## zinc oxide, point defect N_i, charge +2, spin 1/2, about Cs symmetry, nucleus: Zn with 4 O at 1.93 to 2.15 Å, 2.88 Å from the atom with the most spin, mean of 2 alike
DD-PBE0 on HSE06 geometries results
remark: this charge is never the stable one
zinc-67 nuclear quadrupole coupling constant (NQCC): 34.4 MHz
integrated spin magnetization in the atom's Voronoi volume: 0.007 electrons